Computed values

Task: estimate the HSE06 result for AuBaCu (space group P-6m2).
Answer: ΔE_f -0.45 eV atom⁻¹

Task: estimate the r2SCAN result for HfPt2Sr (space group Cmmm).
Answer: unit cell dimension a 4.787 Å, unit-cell parameter b 4.789 Å, c-axis length 7.472 Å, ρ 12.72 g/cm³, mean nearest-neighbor separation 2.926 Å and average distance d_avg from Hf to the 8 nearest atoms 2.797 Å